Calculated properties

Within RPA, on RPBE's structures, the (1 0 1) surface of orthorhombic YPd2Cu2Ag (Imm2, no. 44) (sites: 2) is found to have an E_ads^RPA(CO) of -0.72 eV.